Calculations on Ta2Nb in P-3m1 with GGA-PBEsol yield a near-Fermi-level density of states (DOS, window half-width ≈ 0.2 eV) of 1.269 states/eV per atom, a mean Fermi speed of 3.920 10⁵ m/s, a shear modulus (VRH average) of 61.54 GPa, a Young's modulus (Voigt–Reuss–Hill average) of 167.4 GPa, a c11 of 278.8 GPa and a c12 of 162.5 GPa.
Calculations on a (100)-oriented Pt5In surface in C2/m (9.2 Å film) with r²SCAN yield a near-Fermi-level density of states (DOS, window half-width ≈ 0.2 eV) of 1.069 states/eV per atom.
Calculations on a film with its surfaces parallel to the (001) planes of Fe4Zn3 (about 10 Å thick ({100} on the underlying cubic axes), with Ag for the outermost Zn) with LDA yield a near-Fermi-level density of states (DOS, window half-width ≈ 0.2 eV) of 1.065 states/eV per atom, an electron spin polarization in an energy window around EF of -23.29 % and a largest local spin magnetic moment μ_spin of 2.391 μ_B.
Calculations on a (100)-oriented Pt2AuGa2 surface in P4/mbm (11.1 Å film) with GGA-PBEsol yield a near-Fermi-level density of states (DOS, window half-width ≈ 0.2 eV) of 0.301 states/eV per atom.
With HISS, we obtain for a film with its surfaces parallel to the (10-10) planes of Sc3Pt2Ga3 (about 12 Å thick (on the ordered crystal's own axes), with Ni for the outermost Pt) a near-Fermi-level density of states (DOS, window half-width ≈ 0.2 eV) of 0.508 states/eV per atom.
With GGA-PBEsol, we obtain for a (001)-oriented Sc6MnGa5 surface in Immm (20.8 Å film) a near-Fermi-level density of states (DOS, window half-width ≈ 0.2 eV) of 0.427 states/eV per atom.
Calculations on a (001)-oriented rock-salt CeSb surface (12.5 Å film) with optPBE-vdW yield a near-Fermi-level density of states (DOS, window half-width ≈ 0.2 eV) of 3.008 states/eV per atom, an electron spin polarization in an energy window around EF of 89.51 % and a largest local spin magnetic moment μ_spin of 0.840 μ_B.
With vdW-DF2, we obtain for a film with its surfaces parallel to the (11-20) planes of IrB (about 14 Å thick, with Ru for the outermost Ir) a near-Fermi-level density of states (DOS, window half-width ≈ 0.2 eV) of 0.448 states/eV per atom.
Calculations on a (010)-oriented MoBiO4 surface in Pnc2 (8.1 Å film) with GGA-PBEsol yield a near-Fermi-level density of states (DOS, window half-width ≈ 0.2 eV) of 0.363 states/eV per atom and an electron spin polarization in an energy window around EF of 14.92 %.
Calculations on a (001)-oriented CoSi surface in P21/c (9.0 Å film) with HSE06 yield a near-Fermi-level density of states (DOS, window half-width ≈ 0.2 eV) of 0.149 states/eV per atom.
With HSE06, we obtain for a (100)-oriented BaPt4Si4 surface in I4/m (12.7 Å film) (remark: doubtful) a near-Fermi-level density of states (DOS, window half-width ≈ 0.2 eV) of 0.249 states/eV per atom.
With mBEEF, we obtain for a two-dimensional crystal of NbMo3S8 in Cm (2 layers) a near-Fermi-level density of states (DOS, window half-width ≈ 0.2 eV) of 0.284 states/eV per atom.